{"formula": "β-Ga2O3", "sg": "C2/m", "case": "Hg on Ga's site, charge +1, spin 1, on the Ga site with 6 O at a mean 2.00 Å, about Cs symmetry, nucleus: Ga with 4 O at 1.82 to 1.86 Å, 3.39 Å from the atom with the most spin, mean of 2 alike", "xc": "r²SCAN on HSE06 geometries", "remark": "the isotropic part lacks core polarization; in a test radical the isotropic part was over 25% off the all-electron value", "isotropic hf interaction constant a of ⁶⁹Ga [MHz]": -19.3, "b(⁶⁹Ga) (axial hf term, A∥ = a + 2b) [MHz]": 0.92}